Calculated properties

Compound  Case  Functional  Remark  In 1s XPS binding energy shift (initial-state approximation) referenced to the mean of all In sites in the defect-free film [eV]  In 1s binding energy shift without final-state effects, relative to the same atom in the absence of the defect [eV]
amorphous In-Zn oxide (In:Zn = 2:1)  In atom (bonded to 6 O; 2.71 Å from the defect) at interstitial H (charge +1; as a hydroxyl; nearest metals In at 2.6 Å, In at 2.7 Å, In at 2.7 Å, Zn at 2.8 Å and In at 2.9 Å)  r²SCAN  not checked against measurements; a learned potential made the glass; includes a lasting rearrangement of the glass; without the cell's charged background, about 0.2 eV higher per unit of positive charge; with the core hole its sign may differ  -0.26  0.05
amorphous oxide of In and Ga in the atomic ratio 3:1  In atom (bonded to 5 O; 3.99 Å from the defect) at interstitial H (charge -1; as H on metal; nearest metals In at 2.0 Å, In at 2.1 Å, In at 2.1 Å, In at 2.4 Å and In at 4.0 Å)  r²SCAN  not checked against measurements; a learned potential made the glass; usually not the lowest form at this charge; without the cell's charged background, about 0.2 eV higher per unit of positive charge; with the core hole its sign may differ  -0.39  -0.13
amorphous oxide of In and Ga in the atomic ratio 1:2  In atom (bonded to 5 O and 1 H; to 6 O without the defect; 1.92 Å from the defect) at an O vacancy holding two H (charge 0; as two H on metals; the missing O was bonded to 1 In and 2 Ga; nearest metals Ga at 2.0 Å, Ga at 2.2 Å, In at 2.3 Å, Ga at 2.8 Å and Ga at 3.5 Å)  r²SCAN  not checked against measurements; a learned potential made the glass; with the core hole its sign may differ  -0.37  0.28
amorphous multicomponent oxide with In, Ga and Zn cations in a mole ratio of 3:2:1  In atom (bonded to 5 O; 2.98 Å from the defect) at interstitial H (charge -1; as H on metal; nearest metals In at 1.8 Å, Ga at 2.5 Å, Zn at 2.7 Å, In at 3.0 Å and Ga at 3.1 Å)  r²SCAN  not checked against measurements; a learned potential made the glass; usually not the lowest form at this charge; without the cell's charged background, about 0.2 eV higher per unit of positive charge; with the core hole its sign may differ  0.10  -0.06
amorphous In-Zn oxide (In:Zn = 5:1)  In atom (bonded to 5 O; 3.24 Å from the defect) at an O vacancy holding two H (charge +2; as one H on metal and a hydroxyl; the missing O was bonded to 2 In and 1 Zn; nearest metals Zn at 1.9 Å, In at 2.3 Å, In at 2.5 Å, Zn at 2.7 Å and In at 3.4 Å)  r²SCAN  not checked against measurements; a learned potential made the glass; without the cell's charged background, about 0.2 eV higher per unit of positive charge; with the core hole its sign may differ  0.33  -0.03
amorphous multicomponent oxide with In, Ga and Zn cations in a mole ratio of 1:1:4  In atom (bonded to 6 O; 2.70 Å from the defect) at interstitial H (charge +1; as a hydroxyl; nearest metals Zn at 2.4 Å, Ga at 2.4 Å, Zn at 2.6 Å, In at 2.7 Å and Ga at 2.8 Å)  r²SCAN  not checked against measurements; a learned potential made the glass; includes a lasting rearrangement of the glass; without the cell's charged background, about 0.2 eV higher per unit of positive charge; with the core hole its sign may differ  0.47  0.24
non-crystalline In<sub>2</sub>O<sub>3</sub>  In atom (bonded to 5 O and 1 H; to 5 O without the defect; 1.90 Å from the defect) at an O vacancy holding one H (charge +1; as H on metal; the missing O was bonded to 4 In; nearest metals In at 1.9 Å, In at 2.2 Å, In at 2.2 Å, In at 2.7 Å and In at 3.4 Å)  r²SCAN  not checked against measurements; a learned potential made the glass; without the cell's charged background, about 0.2 eV higher per unit of positive charge; with the core hole its sign may differ  0.45  0.19
amorphous oxide of In and Ga in the atomic ratio 2:1  In atom (bonded to 7 O; to 6 O without the defect; 3.53 Å from the defect) at an O vacancy holding one H (charge +1; as H on metal; the missing O was bonded to 1 In and 2 Ga; nearest metals In at 1.6 Å, Ga at 1.9 Å, Ga at 3.2 Å, In at 3.2 Å and Ga at 3.3 Å)  r²SCAN  not checked against measurements; a learned potential made the glass; includes a lasting rearrangement of the glass; without the cell's charged background, about 0.2 eV higher per unit of positive charge; with the core hole its sign may differ  -0.15  -0.05
non-crystalline InGaZnO<sub>4</sub> formed by cooling at 3 kelvin per picosecond  In atom (bonded to 6 O; 3.65 Å from the defect) at an O vacancy with one H 2.3 Å away (charge -1; as H on metal; the missing O was bonded to 2 In and 1 Ga; the metals nearest to the vacant site are Ga at 1.4 Å, In at 1.8 Å, In at 2.2 Å, Ga at 3.3 Å and Zn at 3.5 Å)  r²SCAN  not checked against measurements; a learned potential made the glass; metals trap two of the electrons, and in HSE06 such forms are almost never as stable as charge +1; without the cell's charged background, about 0.2 eV higher per unit of positive charge; with the core hole its sign may differ  -0.21  -0.08